Calculated properties

Task: estimate the r2SCAN result for ZnPb3 in Pm-3m, No. 221 (remark: doubtful: it includes the strain energy of another functional's geometry).
Answer: ΔH_mix from the Fm-3m end members Pb and Zn 163.2 meV/atom

Task: estimate the MACE-MPA-0 (machine-learned potential) result for ZnPb in P4/mmm (remark: doubtful: the cell and its end members may not have kept one structure).
Answer: ΔH_mix from the Fm-3m end members Pb and Zn 157.7 meV/atom